| compound | symmetry | method | result |
|---|---|---|---|
| C8H8O4Zn | P-1 | r²SCAN+rVV10 | electron effective mass at 7° from [110] 1.1 m_e; electron effective mass at 24° from [1−10] 1.5 m_e; electron effective mass in a direction tilted 2 degrees from the perpendicular to the ab plane 5.7 m_e |
| Zn4Si2O7(OH)2 | Cm | r2SCAN | average volume per atom 13.2 Å³ per atom |
| KLaPuCl6 | P-31c | r²SCAN+U | mean Bader basin volume V_Bader of K 22.7 Å³; mean Bader basin volume V_Bader of La 21.3 Å³; mean Bader basin volume V_Bader of Pu 24.1 Å³; mean Bader basin volume V_Bader of Cl 38.1 Å³ |
| brezinaite (Cr3S4) | C2/m | r2SCAN | chromium 3d occupation number per atom 4.8; mean energy of the filled chromium 3d states measured from the Fermi level -3.00 eV; sulfur 3p occupation number per atom 4.7; mean energy of the filled sulfur 3p states measured from the Fermi level -4.32 eV |
| Sr2Au4GaSi3 | P-4m2 | r2SCAN | real part of the dielectric constant at a wavelength of 633 nm -3.4; optical dielectric constant (imaginary part, 633 nm) 13 |
| Cs2KAu3As2 | R-3m | r²SCAN+rVV10 | arsenic 4s occupation number per atom 1.7; occupied As 4s band center relative to the valence band maximum -10.13 eV; arsenic 4p occupation number per atom 4.2; occupied As 4p band center relative to the valence band maximum -1.91 eV |
| Ce5Ir4 | Pnma | r2SCAN | nearest-neighbour Ce–Ir distance 2.76 angstrom; nearest-neighbour spacing d(Ir–Ir) 2.78 angstrom |
| Sr2NiIrZn6 | R-3m | r2SCAN | mean atoms-in-molecules (AIM) charge on Sr 1.41 e; mean atoms-in-molecules (AIM) charge on Ni -0.72 e; mean atoms-in-molecules (AIM) charge on Ir -1.52 e; mean atoms-in-molecules (AIM) charge on Zn -0.10 e |
| CsLiScBr5 | C2/c | r²SCAN+rVV10 | electron effective mass 3.00 m_e |
| BaSrAl2Si2 | P-3m1 | r2SCAN | reflectance at 450 nm 40 %; reflectance at 550 nm 37 %; reflectance at 633 nm 33 %; reflectance at 650 nm 31 % |
| CrMnPtZn | F-43m | r2SCAN | Drude plasma frequency 5.05 eV; square root of the mean-square Fermi velocity 5.35 ×10⁵ m/s; product of electrical resistivity ρ and carrier mean free path λ 11.4 ×10⁻¹⁶ Ω m²; transport spin polarization 55 % |
| PdIn2Sn2 | I4_1/amd | r2SCAN | CIELAB lightness L* 90; colour parameter a* -1; CIELAB b* (+ yellow, − blue) 1; CIELAB chroma C* 1 |
| Mg14NiZn | Amm2 | r2SCAN | volume-normalised absorption cross-section of a small spherical particle in water over 400–700 nm 5.8 μm²/μm³; volume-normalised absorption cross-section of a small spherical particle in water over 700–1350 nm 1.7 μm²/μm³ |
| Li2PtSi3 | P6_3/mmc | r2SCAN | Fermi-level DOS including spin-orbit effects 0.04 per eV per atom; spin-orbit-corrected cohesive energy E_coh 4.23 eV per atom |
| CeAuGeH | P4/nmm | HSE06 | largest magnitude of the magnetisation integrated over one Ce-centred atomic sphere 0.94 μ_B |
| SrPa2Cl11 | I4/mcm | r²SCAN+rVV10 | net spin moment 0.00 μB/atom |
| TiIrPt2 | P4/mmm | r2SCAN | mean atoms-in-molecules (AIM) charge on Ti 1.68 e; mean atoms-in-molecules (AIM) charge on Ir -0.50 e; mean atoms-in-molecules (AIM) charge on Pt -0.59 e |
| La2YScSe6 | P2_1/c | r²SCAN+rVV10 | E(VB) − E(VB−1) 0.10 eV |
| Ag3Cd2Cl8 | C2/m | r²SCAN+rVV10 | mean Bader basin volume V_Bader of Ag 18.1 Å³; mean Bader basin volume V_Bader of Cd 16.1 Å³; mean Bader basin volume V_Bader of Cl 28.0 Å³ |
| Bi2Te2S | R3m | r²SCAN+rVV10 shifted to the HSE06 gap | index of refraction at 589 nm for light polarized perpendicular to the c-axis 6.68; index of refraction along c at a wavelength of 589 nm 6.06 |
| Lu2ZnSe4 | Fd-3m | r²SCAN+rVV10 | E(VB) − E(VB−1) 0.00 eV |
| Mg3NiGa3 | C2/m | r2SCAN | calculated VBM–CBM gap 0.00 eV |
| Cs4US5 | I4 | r²SCAN shifted to the HSE06 gap + SOC | n(0) 2.05; high-frequency dielectric constant ε_∞ 4.20; RI at 589 nm 2.33; long-wavelength Δn 0.128; Δn at 589 nm 0.259; direct absorption onset at α = 1 μm⁻¹ 2.13 eV |
| BaCuO2 | R-3m | r2SCAN | nearest-neighbour Cu–O distance 1.72 angstrom; nearest-neighbour Ba–O distance 2.69 angstrom |